| compound | space group | case | theory | result | experimental value |
|---|---|---|---|---|---|
| SbGa3Se4Te2 | No. 8 | under uniaxial strain of +1.6% in the [100] direction, other dimensions fixed | HSE06 hybrid DFT | calculated VBM–CBM gap 1.43 eV | - |
| Kr | No. 225 | +3% (111) biaxial strain, out-of-plane dimension fixed | PBEsol+D3(BJ)+SOC | conduction-band effective mass 0.54 m_e | unstrained Kr (solid, Fm-3m): electron mass = 0.5 m_e (from Wannier series of methyl iodide impurity, impurity absorption spectra) |
| Ta-Cu-Al compound TaCuAl | No. 74 | - | DFT-LDA | density of electronic states g(E) within roughly 0.2 eV on either side of the Fermi level 0.534 states/eV per atom | - |
| MoCoGe (molybdenum cobalt germanide) | No. 62 | - | r2SCAN meta-GGA | density of electronic states g(E) within roughly 0.4 eV on either side of the Fermi level 0.834 states/eV per atom | - |
| LaYAl2O6 (lanthanum yttrium aluminum oxide) | No. 123 | - | GGA-PBEsol | atomic volume 10.3 Å³ per atom | - |
| V5WRu4 | P4/mmm | - | optPBE-vdW | density of electronic states g(E) within roughly 0.2 eV on either side of the Fermi level 1.332 states/eV per atom | - |
| Hf-Ir-Co compound Hf4Ir2Co | No. 166 | - | r2SCAN meta-GGA | volumetric mass density 14.67 g/cc; nearest-neighbor distance averaged over all atoms 2.759 Å; lattice parameter a 4.532 Å; c-axis lattice parameter 22.09 Å; mean first-shell distance ⟨R⟩ for the Hf site 2.911 Å | - |
| Fe-Pt-Pd-Ni compound Fe5PtPdNi | No. 71 | - | GGA-PBEsol | density of electronic states g(E) within roughly 0.4 eV on either side of the Fermi level 1.018 states/eV per atom; spin polarization near E_F -35.79 %; largest on-site spin moment 2.682 μB; relative energy vs. Amm2 ordering 0.125 meV per atom | - |